Compound; Symmetry; Case; Functional; Result
monoclinic NbPtS3Se; No. 6; -; r2SCAN+D3(BJ); average DOS within approximately ±0.4 eV of the Fermi level 0.429 states/eV per atom
cubic Ra2CaWO6; No. 225; (110) face, film 9.0 angstroms in thickness; HSE06; valence band maximum below the vacuum level 6.0 eV